Crystal, Symmetry, Theory, Remark, Result
orthorhombic Al2S3, Imm2, DFT-PBEsol, -, polycrystalline shear modulus in the Voigt-Reuss-Hill approximation 21.67 GPa; aggregate Young's modulus Y (VRH) 53.39 GPa; Poisson's ratio from the Hill-averaged bulk and shear moduli 0.232; polycrystalline longitudinal sound velocity 5.148 km s⁻¹; transverse acoustic velocity vT in polycrystalline form 3.042 km s⁻¹
rhombohedral Sn2Pb3S3Se2, R-3m, PET-MAD-S 1.6 (machine-learned potential), -, polycrystalline shear modulus in the Voigt-Reuss-Hill approximation 25.47 GPa; aggregate Young's modulus Y (VRH) 65.75 GPa; C11 85.38 GPa; C12 30.41 GPa; C13 41.96 GPa; C33 72.08 GPa
Al4GeAs2Se, I-42m, MACE-MPA-0+D3(BJ) (machine-learned potential), -, polycrystalline shear modulus in the Voigt-Reuss-Hill approximation 31.22 GPa; aggregate Young's modulus Y (VRH) 83.01 GPa; C11 112.4 GPa; C12 70.49 GPa; C13 65.76 GPa; C33 103.5 GPa
tetragonal TiSiO4, I-4m2, rigid-ion Morse (force field), -, polycrystalline shear modulus in the Voigt-Reuss-Hill approximation 89.12 GPa; aggregate Young's modulus Y (VRH) 236.1 GPa; C11 340.9 GPa; C12 208.9 GPa; C13 183.8 GPa; C33 239.5 GPa
hexagonal ZrTa2AlC2, P63mc, MACE-MPA-0 (machine-learned potential), -, polycrystalline shear modulus in the Voigt-Reuss-Hill approximation 119.9 GPa; aggregate Young's modulus Y (VRH) 300.1 GPa; C11 372.1 GPa; C12 119.0 GPa; C13 130.7 GPa; C33 312.1 GPa
trigonal In3Ga3As4P2, P3m1, DFT-PBEsol, -, polycrystalline shear modulus in the Voigt-Reuss-Hill approximation 33.90 GPa; aggregate Young's modulus Y (VRH) 86.49 GPa; C11 113.4 GPa; C12 40.98 GPa; C13 35.06 GPa; C33 130.0 GPa
orthorhombic MnPSe, Pmn21, MACE-MPA-0 (machine-learned potential), doubtful: it relaxed to a cell whose proportions differ from the given one's by over 8%, polycrystalline shear modulus in the Voigt-Reuss-Hill approximation 65.68 GPa; aggregate Young's modulus Y (VRH) 150.9 GPa; Poisson's ratio from the Hill-averaged bulk and shear moduli 0.148; polycrystalline longitudinal sound velocity 5.248 km s⁻¹; transverse acoustic velocity vT in polycrystalline form 3.372 km s⁻¹; elastic Debye temperature θD 439.4 K
tetragonal SrAu5Zn, I-4m2, PET-OMat-S (machine-learned potential), -, polycrystalline shear modulus in the Voigt-Reuss-Hill approximation 18.34 GPa; aggregate Young's modulus Y (VRH) 51.56 GPa; C11 109.0 GPa; C12 94.91 GPa; C13 65.19 GPa; C33 156.3 GPa
rhombohedral NiHgF6, R-3, PET-OMat-S (machine-learned potential), -, polycrystalline shear modulus in the Voigt-Reuss-Hill approximation 6.79 GPa; aggregate Young's modulus Y (VRH) 18.73 GPa; C11 32.43 GPa; C12 15.23 GPa; C13 25.17 GPa; C33 54.77 GPa
CaTl2Te4, Cccm, PET-OMAD-S (machine-learned potential), -, polycrystalline shear modulus in the Voigt-Reuss-Hill approximation 11.44 GPa; aggregate Young's modulus Y (VRH) 30.26 GPa; Poisson's ratio from the Hill-averaged bulk and shear moduli 0.322; polycrystalline longitudinal sound velocity 2.521 km s⁻¹; transverse acoustic velocity vT in polycrystalline form 1.291 km s⁻¹; elastic Debye temperature θD 134.0 K
Ta2Cu, I4/mcm, EAM (force field), -, polycrystalline shear modulus in the Voigt-Reuss-Hill approximation 48.52 GPa; aggregate Young's modulus Y (VRH) 131.8 GPa; C11 227.7 GPa; C12 178.2 GPa; C13 113.2 GPa; C33 174.2 GPa
KNaMg2Bi2, P4mm, PET-MAD-S 1.6 (machine-learned potential), -, polycrystalline shear modulus in the Voigt-Reuss-Hill approximation 13.41 GPa; aggregate Young's modulus Y (VRH) 33.59 GPa; C11 55.41 GPa; C12 4.03 GPa; C13 13.78 GPa; C33 32.06 GPa
orthorhombic FeRhNi4, Amm2, MACE-MPA-0 (machine-learned potential), -, polycrystalline shear modulus in the Voigt-Reuss-Hill approximation 84.51 GPa; aggregate Young's modulus Y (VRH) 222.1 GPa; Poisson's ratio from the Hill-averaged bulk and shear moduli 0.314; polycrystalline longitudinal sound velocity 5.796 km s⁻¹; transverse acoustic velocity vT in polycrystalline form 3.019 km s⁻¹; elastic Debye temperature θD 442.4 K
trigonal Pb2MnI6, P-31m, rVV10, -, polycrystalline shear modulus in the Voigt-Reuss-Hill approximation 7.42 GPa; aggregate Young's modulus Y (VRH) 19.51 GPa; C11 34.34 GPa; C12 12.89 GPa; C13 10.94 GPa; C33 23.47 GPa
hexagonal Zr3Si5, P-62m, MACE-MPA-0 (machine-learned potential), -, polycrystalline shear modulus in the Voigt-Reuss-Hill approximation 88.29 GPa; aggregate Young's modulus Y (VRH) 220.6 GPa; C11 240.5 GPa; C12 90.83 GPa; C13 95.62 GPa; C33 279.2 GPa
monoclinic Sc4Ga3Si5, Cm, PET-OMAD-S (machine-learned potential), -, polycrystalline shear modulus in the Voigt-Reuss-Hill approximation 48.45 GPa; aggregate Young's modulus Y (VRH) 121.7 GPa; maximum zone-centre phonon frequency ω_max of the modelled cell 345.6 cm⁻¹; mixing energy relative to ScSi2 and ScGa2 in the Cmcm structure 36.37 meV per atom; Poisson's ratio from the Hill-averaged bulk and shear moduli 0.256; polycrystalline longitudinal sound velocity 5.817 km s⁻¹
orthorhombic ZrCuGaAl, Pmmm, PET-OMAD-S (machine-learned potential), -, polycrystalline shear modulus in the Voigt-Reuss-Hill approximation 64.30 GPa; aggregate Young's modulus Y (VRH) 160.9 GPa; Poisson's ratio from the Hill-averaged bulk and shear moduli 0.251; polycrystalline longitudinal sound velocity 5.410 km s⁻¹; transverse acoustic velocity vT in polycrystalline form 3.120 km s⁻¹; elastic Debye temperature θD 411.0 K
tetragonal WFeIrRh, I-4m2, PET-OMat-S (machine-learned potential), -, polycrystalline shear modulus in the Voigt-Reuss-Hill approximation 132.9 GPa; aggregate Young's modulus Y (VRH) 327.6 GPa; C11 294.4 GPa; C12 125.9 GPa; C13 163.4 GPa; C33 373.5 GPa
La4Cu2O, I4/mmm, MACE-MPA-0 (machine-learned potential), -, polycrystalline shear modulus in the Voigt-Reuss-Hill approximation 22.63 GPa; aggregate Young's modulus Y (VRH) 59.77 GPa; C11 91.66 GPa; C12 38.99 GPa; C13 41.14 GPa; C33 75.21 GPa
orthorhombic Pd3Cu, Pmmm, PET-OMAD-S (machine-learned potential), -, polycrystalline shear modulus in the Voigt-Reuss-Hill approximation 47.22 GPa; aggregate Young's modulus Y (VRH) 130.2 GPa; Poisson's ratio from the Hill-averaged bulk and shear moduli 0.379; polycrystalline longitudinal sound velocity 4.594 km s⁻¹; transverse acoustic velocity vT in polycrystalline form 2.028 km s⁻¹; elastic Debye temperature θD 283.9 K
Y6AlGaN2, Fm-3m, PET-OMat-S (machine-learned potential), -, polycrystalline shear modulus in the Voigt-Reuss-Hill approximation 67.32 GPa; aggregate Young's modulus Y (VRH) 160.1 GPa; maximum zone-centre phonon frequency ω_max of the modelled cell 426.7 cm⁻¹; mixing energy relative to Y3GaN and Y3AlN in the Pm-3m structure 0.343 meV per atom; Poisson's ratio from the Hill-averaged bulk and shear moduli 0.189; polycrystalline longitudinal sound velocity 5.890 km s⁻¹
rhombohedral La2CaSnO6, R-3, PET-OMAD-S (machine-learned potential), -, polycrystalline shear modulus in the Voigt-Reuss-Hill approximation 58.41 GPa; aggregate Young's modulus Y (VRH) 150.1 GPa; C11 220.9 GPa; C12 96.69 GPa; C13 64.26 GPa; C33 171.0 GPa
CsKLiP, R3m, DFT-PBEsol, -, polycrystalline shear modulus in the Voigt-Reuss-Hill approximation 3.80 GPa; aggregate Young's modulus Y (VRH) 9.41 GPa; C11 28.62 GPa; C12 5.83 GPa; C13 2.83 GPa; C33 2.72 GPa
tetragonal ZrPd2Au, I4/mmm, EAM (force field), -, polycrystalline shear modulus in the Voigt-Reuss-Hill approximation 24.46 GPa; aggregate Young's modulus Y (VRH) 69.73 GPa; C11 165.4 GPa; C12 149.5 GPa; C13 149.6 GPa; C33 171.2 GPa